Calculated properties

compound, space group, case, functional, remark, result
Ni3Si, "Pm-3m, #221", "interstitial sulfur diffusion, highest-lying saddle configuration for diffusion in 3D, sulfur neighboured by 6 Ni, host nickel dislodged from lattice sites", r²SCAN, -, shortest sulfur-nickel distance 1.96 angstrom; distance from S to the nearest ideal Ni lattice site (vacant) 0.83 angstrom; S jump distance 1.30 angstrom
Ga atom dissolved interstitially in amorphous TiO2, -, "+3 charge state, Fermi level at the middle of the gap, averaged over supercells using the most stable site in each", PBEsol on r2SCAN geometries, not checked against measurements; a learned potential made the glass, E_sol (ref. bulk Ga) -3.35 eV; dissolution energy with respect to a free Ga atom -6.42 eV
diamond-cubic Ge, Fd-3m, "Au on Ge's site, at the measured lattice, charge 0, spin 1/2, about Cs symmetry, nucleus: Ge with 4 Ge at 2.45 to 2.49 Å, 4.55 Å from the atom with the most spin, mean of 2 alike", HSE06, sensitive to the k-mesh, N↑ − N↓ in the atom's Voronoi cell 0.015 electrons; site-projected net spin of s character (PAW sphere) 0.002 electrons; p-orbital spin population in the atom's PAW sphere 0.009 electrons
clean 4H-SiC(11-20) surface, -, "surface C atom (bonded to 3 Si, and to C of the adsorbate; 0.1 Å above the adsorbate-free surface's top heavy atom) beside intact adsorbed pyridine, at a coverage of 0.93/nm²", r2SCAN ΔSCF on r2SCAN+rVV10 geometries, -, "C 1s core-level binding energy (CLBE, from the surface's pre-adsorption vacuum level, aligned to one measured peak) 289.11 eV; C 1s relative binding energy (substrate line set to zero) 1.30 eV; C 1s initial-state shift vs. the substrate line 1.35 eV; relaxation contribution to the C 1s chemical shift with respect to the substrate peak -0.05 eV"
antipolar orthorhombic ZrO2 (Pbca) with 3.12% N substitution on the anion sublattice and 1.56% compensating vacancies on the O sublattice, -, "epitaxially constrained to the polar phase's +2% biaxially strained (111) plane, in its own most stable orientation, Zr32O61N2 cell", HSE06 on r2SCAN+rVV10 geometries, not checked against measurements, calculated band gap E_g (counting any defect levels) 4.66 eV
amorphous In-Ga-Zn-O (In:Ga:Zn = 1:2:1), -, "O atom (bonded to 2 In and 1 Ga; 3.62 Å from the defect) at interstitial H (charge -1; as a hydroxyl; nearest metals Ga at 2.4 Å, Ga at 2.5 Å, In at 3.1 Å, Ga at 3.3 Å and Ga at 3.3 Å)", r²SCAN, "such values missed their lab check; a learned potential made the glass; metals trap two of the electrons, and in HSE06 such forms are almost never as stable as charge +1; includes a lasting rearrangement of the glass", ¹⁷O C_Q 4.53 MHz; η_Q 0.68
the reaction 1/2 [CoCl2]2(g) + 5/3 SiH3N(CH3)2(g) → CoSi(s) + 2/3 SiCl3N(CH3)2(g) + CH3NCH2(g) + 3 H2(g), -, -, optB88-vdW//rev-vdW-DF2, "this method missed its lab check, putting depositions too far uphill", reaction energy (electronic) -2.08 eV; ΔG at 200 °C with each gas at 1 bar -3.45 eV; ΔG at 300 °C with each gas at 1 bar -3.68 eV; ΔG at 400 °C with each gas at 1 bar -3.92 eV
the reaction Rh(CH2CHCH2)3* + O* → Rh(CH2CHCH2)2* + CH2CH(CH2)O* on Rh(100), -, -, harmonic transition-state theory on RPBE//rev-vdW-DF2, "the barrier may be far too high, as the path may not begin at the reactant's lowest pose; the path may not begin at the reactant's pose; DFT didn't follow the whole path", "common logarithm of the rate constant of the back reaction in s⁻¹ per site, at 300 °C and unit coverages 1.4"
amorphous Ga-Zn oxide (Ga:Zn = 5:1), -, "O atom (bonded to 2 Ga and 1 Zn; 3.58 Å from the defect) at interstitial H (charge -1; as H on metal; nearest metals Zn at 1.6 Å, Ga at 1.8 Å, Ga at 2.7 Å, Ga at 2.8 Å and Ga at 2.8 Å)", LAK on r2SCAN geometries, such values missed their lab check; a learned potential made the glass; usually not the lowest form at this charge, ¹⁷O C_Q 5.32 MHz
α-cristobalite SiO2(101) with 4.9 single silanols per nm², -, "W atom (in a molecule with no bond to the surface; bonded to 4 N) of intact adsorbed W(NtBu)2(NMe2)2, coverage 0.61 per nm²", PBEsol ΔSCF on r2SCAN+rVV10 geometries, "its lab check passed, but had no case like this; its calibration, in a metal, may not carry over; less sure for a transition metal in a compound", "W 4f7/2 core-level binding energy (CLBE, from the surface's pre-adsorption vacuum level, aligned to one measured peak) 38.45 eV"
"NH2/H-terminated Si(100)-(2×1) (one of each per dimer, all NH2 on one side of the row)", -, "etch step (*Si)2(*SiH)Si(NH2) + HF(g) + HF(g) → (*Si)2(*SiH)SiF + HF(g) + NH3(g) (HF replacing NH2, with a second HF as the proton's relay), lateral cell size: 1.18 nm²", HSE06-D3(BJ)//r2SCAN+rVV10 with a CCSD(T) cluster correction, r2SCAN+rVV10 missed its lab check on barriers; a higher saddle may lie on the way; the saddle covers only a later part of the step, "ΔE‡ relative to the adsorbed reactants 0.38 eV; transition-state energy minus the sum of the isolated reactant energies -1.05 eV; overall barrier height (greatest energy of any state above any preceding one, desorption steps included) 0.65 eV"
monoclinic HfO2, P21/c, "Tc on Hf's site, charge 0, spin 3/2, about C1 symmetry, nucleus: Hf with 7 O at 2.04 to 2.22 Å, 3.17 Å from the atom with the most spin", r2SCAN on HSE06 geometries, hardly checked against measurements for such a metal; the isotropic part lacks core polarization, isotropic component of the ¹⁷⁷Hf hyperfine tensor 10.1 MHz; dipolar ¹⁷⁷Hf hyperfine coupling constant T (A∥ = a_iso + 2T) 0.45 MHz
the aqueous equilibrium [Ir(H2O)6]³⁺ + C2H8N2 ⇌ [Ir(C2H8N2)(H2O)4]³⁺ + 2 H2O, -, "ligand, in any protonation state: ethylenediamine", r2SCAN-D4/SMD//B3LYP-D4 with 12 explicit outer waters, the same calculation in ωB97M-V/SMD missed its lab check; the method's mean absolute error on like measurements is 2.9 log units; a structure keeps a stray imaginary mode, log stability constant (log₁₀ K) at 25 °C 26.8
bare Cu(111), -, "C atom (bonded to O and Ni, and to Cu of the surface; one of 3 alike) of intact adsorbed Ni(CO)4, coverage 1.14 per nm²", RPBE ΔSCF on r2SCAN+rVV10 geometries, not checked against measurements, "C 1s CLS with the bare substrate's work function added, vs. gaseous Ni(CO)4 (C site bonded to O and Ni) -3.19 eV"
Si3Ge (P-4m2) with Tl on 12.5% of the Ge sites (1.5×10²¹ cm⁻³), -, "ordered alloy, periodic array of neutral dopants, at the undoped r2SCAN lattice, no spin-orbit coupling", r²SCAN, not checked against measurements, cell volume times rms matrix element of the dopant potential between valence states separated by 0.81 Å⁻¹ and lying 0.34 eV from the band edge 160 eV Å³
amorphous Al2O3 with 7.2 OH per nm², -, "N atom (bonded to 2 C and Si) of intact adsorbed SiH2(NEt2)2, coverage 0.45 per nm²", r2SCAN ΔSCF on r2SCAN+rVV10 geometries, "its lab check passed, but had no case like this; one small patch, and a learned potential made the glass; the surface is metastable, as it has a lower form", "N 1s core-level binding energy (CLBE, from the surface's pre-adsorption vacuum level, aligned to one measured peak) 403.76 eV"
substitutional Nb at the Al site 2.1 Å below the Al/Ni-terminated NiAl(110) surface, -, -, BEEF-vdW on rescaled rev-vdW-DF2 geometries, the same calculation in rev-vdW-DF2 missed its lab check on pure metals, "substitutional formation energy E_form (Nb supplied by solid niobium, Al removed to solid aluminum) 1.22 eV; segregation energy relative to the equivalent site 4.2 Å below the surface (negative if this site is favored) -0.32 eV"
Ir(111) (clean surface), -, "I atom (bonded to H, and to Ir of the surface) of intact adsorbed HI, at a coverage of 0.98/nm²", r2SCAN+rVV10, "at best metastable, as a reacted form is lower", r(I-H) 1.64 angstrom; I–Ir bond length to the surface 2.66 angstrom; perpendicular height above the outermost heavy atom of the adsorbate-free substrate 2.7 angstrom
interstitial O defect in the near-interface region of a HfO2/SiO2/Si0.5Ge0.5(001) stack with the Si0.5Ge0.5 strained to match Si, -, "d = 0.8 Å from interface 1 (upper Si0.5Ge0.5(001)/a-SiO2 interface) into amorphous SiO2, q = 0: 2 Si neighbours, q = -2: 2 Si neighbours", HISS, one site in one model; shallow levels aren't counted; its rebonding leaves an atom further out short of a bond, "q(E_F = E_VBM), Si0.5Ge0.5 0.00 e; stable charge q at the Si0.5Ge0.5 conduction-band edge Fermi level position -1 e"
"clean GaN(10-10), with one Mg atom in the nearest like top site that isn't bonded to the site", -, "reaction NH3(g) → NH2* + H* (dissociative adsorption; NH2 goes to the Ga atom and H to the N atom) at two bonded surface atoms (bare Ga and bare N), 1.32 nm² cell", r2SCAN+rVV10, this method missed its lab check on barriers; the adsorbed state is at another site, forward reaction barrier from the adsorbed state 0.93 eV
P_Si substituent at a Si dangling-bond site with three N back-bonds near the Si3N4/polar-GaN interfaces, -, "a-Si3N4/GaN(000-1) N-face, interface 2, 5.1 Å into the a-Si3N4", TASK, one site in one model; the same calculation in HSE06 missed its lab check, "ε(0/-1) − E_VBM, GaN 2.78 eV"
protolysis reaction GaF3(g) + (CH3)3CNH2(g) → Ga((CH3)3CNH)F2(g) + HF(g), -, -, collision-limit rate theory on r2SCAN-D4//ωB97X-D3(BJ), "the same calculation in ωB97M-V missed its lab check on rates; no saddle was found, and the real rate may be far lower; the pair may be trapped as a complex", upper bound on log10 k_HPL at 100 °C (k in cm³/molecule/s) -12.9; upper bound on log10 k_HPL at 200 °C (k in cm³/molecule/s) -12.3; upper bound on log10 k_HPL at 300 °C (k in cm³/molecule/s) -11.9; upper bound on log10 k_HPL at 400 °C (k in cm³/molecule/s) -11.6
amorphous In-Ga-O with In:Ga = 1:1, -, "Ga atom (bonded to 5 O; 3.98 Å from the defect) at an O vacancy holding one H (charge -1; as H on metal; the missing O was bonded to 2 In and 2 Ga; nearest metals Ga at 1.9 Å, In at 2.1 Å, In at 2.2 Å, Ga at 2.3 Å and Ga at 3.6 Å)", HSE06 on r2SCAN geometries, "such values missed their lab check; a learned potential made the glass; metals trap two of the electrons, and in HSE06 such forms are almost never as stable as charge +1", C_Q(⁷¹Ga) 22.1 MHz
rock salt GaN with Mg on 25% of the cation sites and Mo on 8.33% of the cation sites, -, "stress-free, one quasi-random Ga32Mg12Mo4N48 cell", r2SCAN+rVV10, -, crystal volume per cation-sublattice site 19.39 Å^3
reaction Ti(CH3)2Cp2* → Ti(CH3)2(Cp)* + (Cp)* on Si/Ti-terminated C54-TiSi2(131) (axes a < b < c), -, -, harmonic transition-state theory on RPBE//rev-vdW-DF2, "only an estimate, as no saddle converged", "log10(k_1/s⁻¹), forward step, T = 200 °C 3.2; log10(k_1/s⁻¹), forward step, T = 300 °C 5.3; log10(k_1/s⁻¹), forward step, T = 400 °C 6.8; common logarithm of the rate constant of the back reaction in s⁻¹ per site, at 300 °C and unit coverages -7.5; reactive sticking coefficient at 300 °C (log10) -9.1"
bilayer of MoSiGeN4 (N-Si-N-Mo-N-Ge-N from the bottom) on MoSi2N4 in AbBcBbA BcCaCcB stacking, -, "atomic planes listed from the bottom, A/B/C for anions, layers strained to share one in-plane unit cell", rev-vdW-DF2, not checked against measurements, "d_int (distance between the layers' facing atomic planes) 2.991 angstrom; out-of-plane potential difference (top minus bottom, in vacuum) -422.7 mV; in-plane rigid-layer mode frequency 17.2 1/cm; wavenumber of the rigid-layer breathing mode 31.2 1/cm"
ordered Hf0.5Zr0.5O2, "Pc, #7", "silicon replacing hafnium neighboring nitrogen replacing oxygen, polar orthorhombic phase, Hf and Zr in alternate (001) planes, charge +2, spin 1/2, on the O site with 2 Hf and 2 Zr at a mean 2.19 Å, about C1 symmetry, nucleus: Si with 3 O at 1.64 to 1.66 Å and 1 N at 1.81 Å, part of the defect, 1.81 Å from the atom with the most spin", HSE06, the isotropic part lacks core polarization, smallest-magnitude principal value of the ²⁹Si hyperfine tensor 25.7 MHz; ²⁹Si principal hyperfine coupling constant (intermediate in magnitude) 26.9 MHz; ²⁹Si HF tensor principal value A_ii (largest in magnitude) 28.4 MHz
"bare Si0.5Ge0.5(100), with buckled dimers (p(2×2))", -, "Cl atom (in Cl3Si; bonded to Si; one of 3 alike) of reacted SiCl4 (split into Cl3Si (on Ge) and Cl (on Si)), coverage 0.82 per nm²", HSE06 ΔSCF on r2SCAN+rVV10 geometries, not checked against measurements; one random arrangement of the alloy; other products may be lower, Cl 2p3/2 XPS chemical shift referenced to the Cl atom bonded to Si in the free SiCl4 molecule -2.02 eV
amorphous In-Ga-Zn-O (In:Ga:Zn = 1:1:2), -, "O atom (bonded to 1 In, 1 Ga and 2 Zn; 3.05 Å from the defect) at an O vacancy (charge +2; the missing O was bonded to 2 In, 1 Ga and 1 Zn; nearest metals In at 2.3 Å, Zn at 2.5 Å, Ga at 2.8 Å, In at 2.8 Å and Ga at 3.0 Å)", r²SCAN, "such values missed their lab check; a learned potential made the glass; the sign means little, as η is near 1", ¹⁷O C_Q -4.23 MHz; η_Q 0.92
amorphous In-Zn-O with In:Zn = 1:5, -, "O atom (bonded to 2 In and 2 Zn; 2.68 Å from the defect) at interstitial H (charge +1; as a hydroxyl; nearest metals Zn at 2.2 Å, Zn at 2.3 Å, Zn at 2.4 Å, Zn at 2.5 Å and Zn at 2.6 Å)", r²SCAN, such values missed their lab check; a learned potential made the glass, ¹⁷O C_Q -2.86 MHz; η_Q 0.84
the reaction 11 HfCpCl3(g) + 1/2 Si2Cl6(g) → Hf2Si(s) + 9 HfCl4(g) + 55/2 C2H2(g), -, -, RPBE//rev-vdW-DF2, "this method missed its lab check, putting depositions too far uphill", reaction energy (electronic) 60.83 eV; ΔG at 200 °C with each gas at 1 bar 38.26 eV; ΔG at 300 °C with each gas at 1 bar 34.13 eV; ΔG at 400 °C with each gas at 1 bar 29.98 eV
bare Ru(0001), -, "N atom (bonded to 2 C and Ta) of intact adsorbed Ta(NtBu)(NEt2)3, coverage 0.63 per nm²", RPBE ΔSCF on r2SCAN+rVV10 geometries, "its lab check passed, but had no case like this", "E_B(N 1s) (E_F = 0, calibrated to one experimental line) 397.73 eV"